compound & symmetry & case & functional & remark & result \\
\hline
RuAl & Pm-3m & free-standing 0.63 nm thick (110) film, 3 atomic layers, with 7.9 H atoms/nm² adsorbed in an ordered layer on the top face & r²SCAN & magnetic here, unlike the bulk, perhaps spuriously; functionals differ widely on its moments & N(E$_F$) per atom of the conductor 0.632 states/(eV atom) \\
Ti3Al & P63/mmc & randomly placed Ti vacancies, 6.2 per 100 lattice sites, or 8% of the Ti sites & GGA-PBEsol & - & electronic density of states at the Fermi energy, N(E$_F$) 0.98 states/(eV atom) \\
CoSi$_2$ & Fm$\bar{3}$m & freestanding 1.24-nm-thick (100)-oriented thin film, 9 atomic layers, both faces Si-terminated, with 7.1 N atoms/nm² adsorbed in an ordered layer on the top face & RPBE on rescaled r2SCAN geometries & - & N(E$_F$) per atom of the conductor 0.287 states/(eV atom) \\
RhSi & P213 & free-standing 1.04 nm diameter [111] nanowire, 54 atoms per repeat, as Rh27Si27 & r²SCAN & partly reconstructed from the ideal cut & electronic density of states at the Fermi energy, N(E$_F$) 0.518 states/(eV atom) \\
AlMo$_3$ & Pm$\bar{3}$n & freestanding 0.75-nm-thick (111)-oriented thin film, 11 atomic layers, both faces Al-terminated & PBEsol on rescaled r2SCAN geometries & - & electronic density of states at the Fermi energy, N(E$_F$) 0.821 states/(eV atom) \\
WC & P$\bar{6}$m2 & random distribution of carbon vacancies, 2.9 per 100 lattice sites, or 6% of the C sites & r2SCAN on PBEsol geometries & - & electronic density of states at the Fermi energy, N(E$_F$) 0.19 states/(eV atom) \\
W & Im$\bar{3}$m & freestanding nanowire (growth direction [100], diameter 1.7 nm), 45 atoms per repeat & PBEsol on rescaled r2SCAN geometries & - & electronic density of states at the Fermi energy, N(E$_F$) 0.799 states/(eV atom) \\
NiSi$_2$ & Fm$\bar{3}$m & freestanding nanowire (growth direction [100], diameter 0.61 nm), 12 atoms per repeat, as Ni4Si8 & PBEsol on rescaled r2SCAN geometries & partly reconstructed from the ideal cut; run without spin, though it may be magnetic & electronic density of states at the Fermi energy, N(E$_F$) 0.616 states/(eV atom) \\
MoP & P$\bar{6}$m2 & freestanding 1.12-nm-thick (10$\bar{1}$0)-oriented thin film, 8 atomic layers, unlike faces with the top one P-terminated & PBEsol on rescaled r2SCAN geometries & - & electronic density of states at the Fermi energy, N(E$_F$) 0.699 states/(eV atom) \\
FeSi2 & P4/mmm & randomly placed Fe atoms on Si sites, 6.2 per 100 lattice sites, or 9% of the Si sites, begun with parallel moments & LDA on PBEsol geometries & - & electronic density of states at the Fermi energy, N(E$_F$) 0.45 states/(eV atom) \\
CaSi & Cmcm & random distribution of calcium vacancies, 6.2 per 100 lattice sites, or 12% of the Ca sites & GGA-PBEsol & - & electronic density of states at the Fermi energy, N(E$_F$) 0.32 states/(eV atom) \\
AlTi & P4/mmm & random distribution of aluminum vacancies, 2.9 per 100 lattice sites, or 6% of the Al sites & r2SCAN on PBEsol geometries & - & electronic density of states at the Fermi energy, N(E$_F$) 0.81 states/(eV atom) \\
AlIr & Pm$\bar{3}$m & random distribution of F on the Ir sublattice, 2.8 per 100 lattice sites, or 6% of the Ir sites & LDA on PBEsol geometries & many defects may have changed form on relaxing & electronic density of states at the Fermi energy, N(E$_F$) 0.15 states/(eV atom) \\
TiSi2 & Fddd & free-standing 0.5 nm thick (111) film, with a the shortest axis and c the longest, 8 atomic layers, both faces Si-terminated and cut 0.28 Å above the next Si layer & PBEsol on rescaled r2SCAN geometries & partly reconstructed from the ideal cut & electronic density of states at the Fermi energy, N(E$_F$) 0.492 states/(eV atom) \\
Ta$_2$N & P$\bar{3}$m1 & random distribution of nitrogen vacancies, 12.1 per 100 lattice sites, or 36% of the N sites & LDA on PBEsol geometries & a cell changed shape, which a film might not allow & electronic density of states at the Fermi energy, N(E$_F$) 0.43 states/(eV atom) \\
CuAl2 & I4/mcm & free-standing 0.57 nm thick (110) film, 5 atomic layers, both faces Al-terminated and cut 1.35 Å above the next Al layer & r²SCAN & - & electronic density of states at the Fermi energy, N(E$_F$) 0.607 states/(eV atom) \\
Ta & Im$\bar{3}$m & freestanding 0.94-nm-thick (110)-oriented thin film, 4 atomic layers & RPBE on rescaled r2SCAN geometries & - & electronic density of states at the Fermi energy, N(E$_F$) 1.21 states/(eV atom) \\
Cu & Fm$\bar{3}$m & random distribution of interstitial hydrogen, 5.8 per 100 lattice sites & LDA on PBEsol geometries & - & electronic density of states at the Fermi energy, N(E$_F$) 0.28 states/(eV atom) \\
amorphous-phase MoSi$_2$ & - & melt-quenched & r2SCAN on PBEsol geometries & a learned potential made the glass & Fermi-level density of states 0.35 states/(eV atom); energy above the I4/mmm crystal 0.444 eV/atom \\
Ir & Fm$\bar{3}$m & freestanding 0.39-nm-thick (100)-oriented thin film, 2 atomic layers & RPBE on rescaled r2SCAN geometries & the relaxation wasn't fully converged; functionals differ widely on its moments & electronic density of states at the Fermi energy, N(E$_F$) 1.63 states/(eV atom) \\
Pd$_2$Si & P$\bar{6}$2m & freestanding nanowire (growth direction [2$\bar{1}$$\bar{1}$0], diameter 0.58 nm), 12 atoms per repeat, as Pd8Si4 & PBEsol + non-self-consistent spin-orbit coupling on rescaled r2SCAN geometries & partly reconstructed from the ideal cut & electronic density of states at the Fermi energy, N(E$_F$) 0.659 states/(eV atom) \\
TiN & Fm$\bar{3}$m & freestanding 0.75-nm-thick (110)-oriented thin film, 5 atomic layers & PBEsol on rescaled r2SCAN geometries & - & electronic density of states at the Fermi energy, N(E$_F$) 0.483 states/(eV atom) \\
amorphous Al3Ta & - & melt-quenched & GGA-PBEsol & a learned potential made the glass & Fermi-level density of states 0.45 states/(eV atom); energy above the I4/mmm crystal 0.277 eV/atom \\
PtAl & P213 & free-standing 1.58 nm diameter [100] nanowire, 66 atoms per repeat, as Al33Pt33 & RPBE on rescaled r2SCAN geometries & - & electronic density of states at the Fermi energy, N(E$_F$) 0.289 states/(eV atom) \\